Simulation summary

| Compound | Space group | System | Functional | Remark | Result |
|---|---|---|---|---|---|
| MnGa2Al6 | P-62c | - | DFT (PBEsol) | - | density of states within about 0.4 eV of the Fermi level 0.309 states/eV per atom; shear modulus (Hill average) 63.75 GPa; Young's modulus (Hill average) 156.6 GPa; highest zone-centre vibration of the computed cell 342.5 cm⁻¹; energy relative to the P-62m order with 0% unlike pairs 58.73 meV/atom; Poisson's ratio (Hill average) 0.228 |
| PtSSe | P3m1 | - | rev-vdW-DF2 | - | density of states within about 0.4 eV of the Fermi level 0.236 states/eV per atom |
| Zr2TiCo2Si3 | Cmc21 | - | WC | - | density of states within about 0.4 eV of the Fermi level 0.787 states/eV per atom |
| GaP5 | C2/c | at 6 GPa | TASK | - | density of states within about 0.4 eV of the Fermi level 0.207 states/eV per atom |
| La8As2Sb2SeS3 | C2/m | - | DFT (PBEsol) | - | density of states within about 0.4 eV of the Fermi level 0.428 states/eV per atom |
| Nb4Pd4Si3Ge | Pm | -2.4% [010] uniaxial strain | r2SCAN meta-GGA | - | density of states within about 0.4 eV of the Fermi level 0.523 states/eV per atom; energy relative to the unstrained cell 3.679 meV/atom; uniaxial stress, positive in tension -3.193 GPa |
| HfTiTa2Si8 | P2 | sheared by +4.5% between the [001] and [010] axes | r2SCAN meta-GGA | - | density of states within about 0.4 eV of the Fermi level 0.252 states/eV per atom; energy relative to the unstrained cell 9.729 meV/atom; shear stress 4.652 GPa |
| Cr3SnO8 | P2 | - | DFT (PBEsol) | - | density of states within about 0.4 eV of the Fermi level 0.441 states/eV per atom; spin polarisation near the Fermi level 99.26 %; largest spin moment on one atom 2.149 μB |
| Zr2S2SeTe | P21/m | - | DFT-LDA | - | density of states within about 0.4 eV of the Fermi level 0.216 states/eV per atom |
| ZrW2 | P63/mmc | - | BEEF-vdW | - | density of states within about 0.4 eV of the Fermi level 0.593 states/eV per atom |
| VPt3Se4Te4 | P3m1 | collinear AFM, moments changing sign from one (10-10) plane to the next | rVV10 | - | density of states within about 0.4 eV of the Fermi level 0.495 states/eV per atom; largest spin moment on one atom 1.532 μB; energy relative to the ferromagnetic start 17.15 meV per V atom |
| CoSnNi6 | P4/mmm | - | WC | - | density of states within about 0.4 eV of the Fermi level 1.154 states/eV per atom; spin polarisation near the Fermi level -51.02 %; largest spin moment on one atom 1.794 μB |
| Cu6PbO8 | Fm-3m | at 6 GPa | r2SCAN meta-GGA | - | density of states within about 0.4 eV of the Fermi level 0.409 states/eV per atom |
| Cu3Mo13 | Amm2 | +0.75% shear strain between [100] and [001] | DFT (PBEsol) | - | density of states within about 0.4 eV of the Fermi level 0.815 states/eV per atom; energy relative to the unstrained cell 0.277 meV/atom; shear stress 0.800 GPa |
| CaCuP | Amm2 | - | DFT (PBEsol) | doubtful: it relaxed to a cell whose proportions differ from the given one's by over 8% | density of states within about 0.4 eV of the Fermi level 0.263 states/eV per atom |
| TaNb3S8 | Imm2 | at 3 GPa | revTPSS | - | density of states within about 0.4 eV of the Fermi level 0.672 states/eV per atom |
| Ga2PAs | P-3m1 | in the Al2PAs lattice | DFT (PBEsol) | - | density of states within about 0.4 eV of the Fermi level 0.354 states/eV per atom |
| W2Re2S5Te3 | P3m1 | - | OFR2 | - | density of states within about 0.4 eV of the Fermi level 0.359 states/eV per atom |
| Sr3Rh7Cu2 | R-3m | at 5 GPa | optB88-vdW | - | density of states within about 0.4 eV of the Fermi level 1.131 states/eV per atom |
| BaSrGa2 | P21/m | - | vdW-DF3-opt2 | - | density of states within about 0.4 eV of the Fermi level 0.772 states/eV per atom |
| V3Co2 | C2/c | - | r2SCAN meta-GGA | - | density of states within about 0.4 eV of the Fermi level 1.206 states/eV per atom |
| C14 TiCr2 | P63/mmc | at 9 GPa | DFT-LDA | - | density of states within about 0.4 eV of the Fermi level 0.773 states/eV per atom |
| CaCu4P2 | P42/mnm | - | r2SCAN meta-GGA | - | density of states within about 0.4 eV of the Fermi level 0.180 states/eV per atom |
| CoIn2 | Fddd | -1.5% [001] uniaxial strain | r2SCAN meta-GGA | doubtful: the average over energy may be far from the value at the Fermi level itself, and can even change the other way | density of states within about 0.4 eV of the Fermi level 0.857 states/eV per atom |
| Mn3Al2B2 | Cmmm | collinear AFM, moments changing sign from one (001) plane to the next | r2SCAN meta-GGA | - | density of states within about 0.4 eV of the Fermi level 0.373 states/eV per atom; largest spin moment on one atom 3.044 μB |
| VFeCoGa | F-43m | - | r2SCAN meta-GGA | doubtful | density of states within about 0.4 eV of the Fermi level 0.660 states/eV per atom; spin polarisation near the Fermi level 41.09 %; largest spin moment on one atom 1.083 μB |
| Ti3MoSi4C8 | R3m | at 6 GPa | MS1 | - | density of states within about 0.4 eV of the Fermi level 0.210 states/eV per atom |
| Nb2MoIr3Co6 | Pmmm | +2.4% (001) biaxial strain | DFT (PBEsol) | - | density of states within about 0.4 eV of the Fermi level 0.891 states/eV per atom; spin polarisation near the Fermi level -4.90 %; largest spin moment on one atom 0.280 μB; energy relative to the unstrained cell 19.70 meV/atom; mean in-plane stress, positive in tension 10.03 GPa |
| CuMoO4 (copper(II) molybdate) | P4/nbm | - | DFT (PBEsol) | - | density of states within about 0.4 eV of the Fermi level 0.663 states/eV per atom; spin polarisation near the Fermi level -52.10 %; largest spin moment on one atom 0.559 μB |
| Fe4Co3PdB4 | Amm2 | +1.8% shear strain between [100] and [010] | r2SCAN meta-GGA | - | density of states within about 0.4 eV of the Fermi level 0.567 states/eV per atom; spin polarisation near the Fermi level -52.04 %; largest spin moment on one atom 2.464 μB |
| PdGa5 | I4/mcm | sheared by +2.25% between the [110] and [001] axes | vdW-DF-cx | - | density of states within about 0.4 eV of the Fermi level 0.265 states/eV per atom |
| Au3InSn3 | R-3 | - | r²SCAN-L | - | density of states within about 0.4 eV of the Fermi level 0.423 states/eV per atom |